Calculated properties

HSE06 on r2SCAN geometries run on SiC [P63mc], Nb on Si's site at the C core of the Frank partial of vacancy type, 4H polytype, Burgers vector 1/4[0001], line along ⟨11-20⟩, fault plane (0001), lowest core structure found, one defect per 12.3 Å of line (remark: the same calculation in r2SCAN missed its lab check in Si) finished: binding energy to the dislocation (positive if they attract, Fermi level at mid-gap, charge 0 at the core and +1 in the bulk) = 2.09 eV, binding energy to the dislocation (positive if they attract, charge +1) = 2.08 eV, binding energy to the dislocation (positive if they attract, charge 0) = 2.61 eV
DFT-PBEsol run on Ta [Im-3m, cubic], Ta-site Ti at an edge dislocation with b ∥ ⟨100⟩, b = ⟨100⟩, ξ ∥ ⟨011⟩, (011) glide plane, defect repeated periodically every 9.3 Å along the line (remark: the same calculation in r2SCAN missed its lab check) finished: binding energy to the dislocation (positive if they attract) = 0.62 eV